At the r2SCAN level, Mn6IrPd (space group P-6m2, no. 187) (uniaxially strained by +1.6% along [0001]) shows a DOS near EF (about ±0.2 eV) of 0.785 states/eV per atom. According to PBE, Ti3Nb2N5 (space group R-3m) (at 12 GPa) has a DOS near EF (about ±0.2 eV) of 0.411 states/eV per atom. At the LDA level, BO2N (space group Pmm2) (on the lattice of BC2N) shows a DOS near EF (about ±0.2 eV) of 0.194 states/eV per atom and a mean magnitude of the group velocity on the Fermi surface of 3.268 10⁵ m/s. According to PBE, ScVPSb (space group P63mc, no. 186) (remark: doubtful) has a DOS near EF (about ±0.2 eV) of 0.336 states/eV per atom. At the PBEsol level, LaRu3Si2 (space group P6/mmm) (+1% biaxial strain in the (10-10) plane) shows a DOS near EF (about ±0.2 eV) of 0.953 states/eV per atom, an E(ε) − E(0) of 3.228 meV per atom and an average in-plane stress (tensile positive) of 3.005 GPa. At the PBE level, Ti2Ir3Pt3B2 (space group P4mm, no. 99) shows a DOS near EF (about ±0.2 eV) of 0.498 states/eV per atom. At the LDA (VWN) level, B32 LiCd shows a DOS near EF (about ±0.2 eV) of 0.341 states/eV per atom and a mean magnitude of the group velocity on the Fermi surface of 9.994 10⁵ m/s. At the PBEsol level, CPb9 (space group I-4, no. 82) shows a DOS near EF (about ±0.2 eV) of 0.572 states/eV per atom.